Computed values

Nb2Mo2Se7Te [P3m1]
functional: PBE+D3(BJ)
lowest zone-center optical phonon frequency (negative if imaginary): 16.44 1/cm

HfTe2 [P-3m1], +2% biaxial strain in the (0001) plane
functional: rev-vdW-DF2
lowest zone-center optical phonon frequency (negative if imaginary): 85.42 1/cm

Ga3AsSb2 [I-4m2], under uniaxial strain of +2.4% in the [001] direction
functional: GGA-PBEsol
lowest zone-center optical phonon frequency (negative if imaginary): 50.07 1/cm

wurtzite GaAs
functional: GGA-PBEsol
lowest zone-center optical phonon frequency (negative if imaginary): 56.71 1/cm

wurtzite CdTe [P63mc]
functional: r²SCAN
lowest zone-center optical phonon frequency (negative if imaginary): 29.53 1/cm

Sn2SSe [Pmm2]
functional: PET-OMat-S (machine-learned potential)
lowest zone-center optical phonon frequency (negative if imaginary): -79.56 1/cm

La2YSc3O9 [P3m1]
functional: MACE-MPA-0 (machine-learned potential)
lowest zone-center optical phonon frequency (negative if imaginary): 34.40 1/cm

VZn2Al [P4/mmm], -3% biaxial strain in the (100) plane, other dimensions held
functional: GGA-PBE
lowest zone-center optical phonon frequency (negative if imaginary): 178.3 1/cm